DFT results

[DFT-PBEsol] hexagonal La2O3 in No. 164, F_O (6-fold site), +1.5% (0001) epitaxial strain, dopant fraction 1/18: substitution energy = 0.53 eV
[DFT-r2SCAN] Chevrel-phase LaMo6S8, Cl_S (4-fold site), 1-in-16 replacement: substitution energy = 0.08 eV
[revPBE] MoSeTe in No. 187, P_Se, 1-in-8 replacement (remark: doubtful: it includes the strain energy of another functional's geometry): substitution energy = 1.01 eV
[DFT-PBE] Ge2Si3 in P-1, Al substituting for Si (next to 3 Ge and 1 Si), 1 in 18 (remark: doubtful: it includes the strain energy of another functional's geometry): substitution energy = 0.36 eV
[PET-MAD-S 1.6 (machine-learned potential)] Hf2CH in R-3m, N substituting for C, 1 in 7: substitution energy = -1.27 eV
[DFT-PBEsol] Ge3Si3N8 in No. 6, Sb_Ge (site 2 of 3), 1-in-6 replacement: substitution energy = 4.31 eV
[DFT-PBEsol] CoNiSi4 in No. 59, Al_Si (10-fold site), 1-in-16 replacement: substitution energy = 0.02 eV
[DFT-r2SCAN] Th3Al2 in No. 127, Y_Th (14-fold site), 1-in-18 replacement (remark: doubtful: the cells may differ in a second way, such as a distortion that only some of them made, so their differences needn't come from the stated change): substitution energy = -0.30 eV
[DFT-PBEsol] InAlSb2 in P-4m2, Te substituting for Sb, 1 in 16 (remark: doubtful): substitution energy = 0.00 eV
[DFT-PBEsol] GaAlP2 in R3m, Te substituting for P (next to 1 Al and 3 Ga), 1 in 14: substitution energy = 1.35 eV
[DFT-r2SCAN] SnGeSeTe in No. 160, P_Te, 1-in-7 replacement (remark: doubtful: it includes the strain energy of another functional's geometry): substitution energy = 0.89 eV
[MACE-MPA-0 (machine-learned potential)] C1b MnCoSb, Ag_Co, 1-in-8 replacement: substitution energy = 1.09 eV
[PBE+D3(BJ)] ZrMoS3Te in No. 156, vanadium on the Zr site, 1-in-4 replacement: substitution energy = 0.87 eV
[DFT (LDA)] SiC in No. 44, In_Si (site 2 of 3), 1-in-15 replacement (remark: doubtful: it includes the strain energy of another functional's geometry): substitution energy = 2.23 eV
[PET-OMat-S (machine-learned potential)] rutile-type IrO2, Hf_Ir, 1-in-8 replacement: substitution energy = -7.38 eV
[DFT-PBEsol] RbKAl2F8 in No. 65, Ga_Al, 1-in-4 replacement: substitution energy = 3.73 eV
[DFT (LDA)] diamond cubic Si, In_Si, 1-in-54 replacement (remark: doubtful: it includes the strain energy of another functional's geometry): substitution energy = 1.51 eV
[DFT-PBE] YAgO2 in P63/mmc, Mg substituting for Ag, under +1.2% of biaxial strain in the (0001) plane (on the ordered crystal's own axes), 1 in 8: substitution energy = -1.30 eV
[PET-OMAD-S (machine-learned potential)] K3Au3Sb2 in No. 166, Se_Sb, 1-in-8 replacement: substitution energy = -0.41 eV
[PET-OMat-S+D3(BJ) (machine-learned potential)] Ga2SeS in No. 187, Cd_Ga (next to 1 Ga and 3 Se), 1-in-16 replacement: substitution energy = 1.20 eV
[DFT-PBEsol] Al4P2AsSb in No. 160, Se_Sb, 1-in-4 replacement (remark: doubtful: it includes the strain energy of another functional's geometry): substitution energy = -0.88 eV
[PET-OMat-S (machine-learned potential)] Na2TaO3 in No. 12, Cd_Na (site 2 of 3), 1-in-12 replacement: substitution energy = 3.50 eV
[PET-OMat-S (machine-learned potential)] Sn4Ge2Se3Te3 in No. 6, Sb_Te (site 1 of 3), 1-in-6 replacement: substitution energy = 0.68 eV
[DFT-PBE] TaV4Cr in No. 216, Mo_Ta, 1-in-4 replacement: substitution energy = 0.42 eV
[r2SCAN+D3(BJ)] Nb2WMoS8 in No. 25, Se_S (next to 1 Nb and 2 W), 1-in-16 replacement: substitution energy = 0.48 eV
[MACE-MPA-0 (machine-learned potential)] Sn2S3Se in No. 44, P_S (site 3 of 3), 1-in-12 replacement: substitution energy = 1.65 eV
[DFT (LDA)] ScGaAl2N4 in No. 6, Cd_Ga, 1-in-4 replacement (remark: doubtful: it includes the strain energy of another functional's geometry): substitution energy = 4.07 eV
[DFT-PBE] FeNiB2 in No. 38, Cu_Ni, 1-in-6 replacement: substitution energy = 1.21 eV
[MACE-MPA-0 (machine-learned potential)] Tl3VS4 in No. 217, I_S, 1-in-16 replacement: substitution energy = 0.25 eV
[DFT-r2SCAN] Sn3CuO4 in No. 99, Al_Cu, 1-in-4 replacement (remark: doubtful: it includes the strain energy of another functional's geometry): substitution energy = -4.14 eV
[PET-OMat-S (machine-learned potential)] orthorhombic OsB2 in No. 59, Mn_Os, 1-in-8 replacement: substitution energy = -0.61 eV
[PET-OMat-S (machine-learned potential)] ScIn3O6 in R3, Ti substituting for Sc, 1 in 4: substitution energy = 1.15 eV